DFT results

Q: What does r²SCAN+rVV10 give for Sn₂GeAs₄ (No. 12) (no spin)?
A: The atomic volume is 26.6 Å³/atom.

Task: estimate the r²SCAN+rVV10 result for AgSbTe₃ (No. 166).
Answer: atomic volume 28.9 Å³/atom